First-principles data

Within binary-encounter-Bethe (BEB) theory on G0W0 levels//ωB97X-D3(BJ), gaseous TeH(NEt2) (name: (diethylamido)hydridotellurium) (remark: this method missed its lab check) is found to have a σ_max (total electron-impact ionization) of 20.3 Å².

gaseous Al(SH) (name: (sulfanyl)aluminium) was studied in binary-encounter-Bethe (BEB) theory on G0W0 levels//ωB97X-D3(BJ) (remark: this method missed its lab check), where its σ_max (total electron-impact ionization) equals 8.45 Å².

gaseous B(SiCl3)Cl2 (name: dichloro(trichlorosilyl)borane) was studied in binary-encounter-Bethe (BEB) theory on G0W0 levels//ωB97X-D3(BJ) (remark: this method missed its lab check), where its σ_max (total electron-impact ionization) equals 20.9 Å².

gaseous CCl (name: chloromethylidyne radical) was studied in binary-encounter-Bethe (BEB) theory on G0W0 levels//ωB97X-D3(BJ) (remark: this method missed its lab check), where its σ_max (total electron-impact ionization) equals 5.17 Å².

Within binary-encounter-Bethe (BEB) theory on Hartree-Fock orbitals with an ωB97M-V threshold, gaseous Si(NMe2)3(NEtMe) (name: tris(dimethylamino)(ethylmethylamino)silane) (remark: this method missed its lab check) is found to have a σ_max (total electron-impact ionization) of 36.0 Å².

gaseous AsO(OH)2 (name: dihydroxooxoarsenic) was studied in binary-encounter-Bethe (BEB) theory on Hartree-Fock orbitals with an ωB97M-V threshold (remark: this method missed its lab check; its ionization threshold is unsure), where its σ_max (total electron-impact ionization) equals 7.41 Å².

gaseous YH2 (name: yttrium dihydride) was studied in binary-encounter-Bethe (BEB) theory on G0W0 levels//ωB97X-D3(BJ) (remark: not checked against measurements), where its σ_max (total electron-impact ionization) equals 7.43 Å² and its electron energy at the ionization cross section maximum equals 48 eV.

Within binary-encounter-Bethe (BEB) theory on G0W0 levels//ωB97X-D3(BJ), gaseous CoH(iPr-amd) (name: (N,N'-diisopropylacetamidinato)hydridocobalt) (remark: not checked against measurements) is found to have a σ_max (total electron-impact ionization) of 30.3 Å² and an electron energy at the ionization cross section maximum of 80 eV.

Within binary-encounter-Bethe (BEB) theory on G0W0 levels//ωB97X-D3(BJ), gaseous OBr2 (name: oxygen dibromide) (remark: this method missed its lab check) is found to have a σ_max (total electron-impact ionization) of 9.71 Å².

gaseous P(SiH3) (name: (silyl)phosphorus) was studied in binary-encounter-Bethe (BEB) theory on G0W0 levels//ωB97X-D3(BJ) (remark: this method missed its lab check), where its σ_max (total electron-impact ionization) equals 8.76 Å².

Within binary-encounter-Bethe (BEB) theory on G0W0 levels//ωB97X-D3(BJ), gaseous YPhCl2 (name: dichloro(phenyl)yttrium) (remark: not checked against measurements) is found to have a σ_max (total electron-impact ionization) of 25.3 Å² and an electron energy at the ionization cross section maximum of 69 eV.

gaseous PF2 (name: phosphorus difluoride) was studied in binary-encounter-Bethe (BEB) theory on G0W0 levels//ωB97X-D3(BJ) (remark: this method missed its lab check), where its σ_max (total electron-impact ionization) equals 5.27 Å².

gaseous V(O)H3 (name: trihydridooxovanadium) was studied in binary-encounter-Bethe (BEB) theory on G0W0 levels//ωB97X-D3(BJ) (remark: not checked against measurements), where its σ_max (total electron-impact ionization) equals 6.43 Å² and its electron energy at the ionization cross section maximum equals 84 eV.

Within binary-encounter-Bethe (BEB) theory on Hartree-Fock orbitals with an ωB97M-V threshold, gaseous BH(OMe) (name: hydrido(methoxo)boron) (remark: this method missed its lab check) is found to have a σ_max (total electron-impact ionization) of 6.46 Å².

gaseous Zr(SH)4 (name: tetrakis(sulfanyl)zirconium) was studied in binary-encounter-Bethe (BEB) theory on G0W0 levels//ωB97X-D3(BJ) (remark: not checked against measurements), where its σ_max (total electron-impact ionization) equals 21.7 Å² and its electron energy at the ionization cross section maximum equals 61 eV.

gaseous SnMe3Ph (name: trimethyl(phenyl)tin) was studied in binary-encounter-Bethe (BEB) theory on Hartree-Fock orbitals with an ωB97M-V threshold (remark: this method missed its lab check), where its σ_max (total electron-impact ionization) equals 25.2 Å².

Within binary-encounter-Bethe (BEB) theory on Hartree-Fock orbitals with an ωB97M-V threshold, gaseous ZnMe(vinyl) (name: methyl(vinyl)zinc) (remark: this method missed its lab check) is found to have a σ_max (total electron-impact ionization) of 10.8 Å².

gaseous SiPh(OMe)3 (name: trimethoxy(phenyl)silane) was studied in binary-encounter-Bethe (BEB) theory on G0W0 levels//ωB97X-D3(BJ) (remark: this method missed its lab check), where its σ_max (total electron-impact ionization) equals 31.1 Å².

gaseous ScCl3(OH2) (name: aquatrichloroscandium) was studied in binary-encounter-Bethe (BEB) theory on G0W0 levels//ωB97X-D3(BJ) (remark: not checked against measurements), where its σ_max (total electron-impact ionization) equals 16.4 Å² and its electron energy at the ionization cross section maximum equals 70 eV.

gaseous BMe2 (name: dimethylboron) was studied in binary-encounter-Bethe (BEB) theory on G0W0 levels//ωB97X-D3(BJ) (remark: this method missed its lab check), where its σ_max (total electron-impact ionization) equals 8.75 Å².

Within binary-encounter-Bethe (BEB) theory on Hartree-Fock orbitals with an ωB97M-V threshold, gaseous SiBr2I2 (name: dibromodiiodosilane) (remark: this method missed its lab check) is found to have a σ_max (total electron-impact ionization) of 20.1 Å².

Within binary-encounter-Bethe (BEB) theory on G0W0 levels//ωB97X-D3(BJ), gaseous Re(OH)2 (name: dihydroxorhenium) (remark: not checked against measurements; a ground state's spin is unsure) is found to have a σ_max (total electron-impact ionization) of 10.5 Å² and an electron energy at the ionization cross section maximum of 76 eV.

gaseous CH3CHFCH3 (name: 2-fluoropropane) was studied in binary-encounter-Bethe (BEB) theory on G0W0 levels//ωB97X-D3(BJ) (remark: this method missed its lab check), where its σ_max (total electron-impact ionization) equals 9.35 Å².

gaseous BH2(OtBu) (name: (tert-butoxy)borane) was studied in binary-encounter-Bethe (BEB) theory on G0W0 levels//ωB97X-D3(BJ) (remark: this method missed its lab check), where its σ_max (total electron-impact ionization) equals 15.4 Å².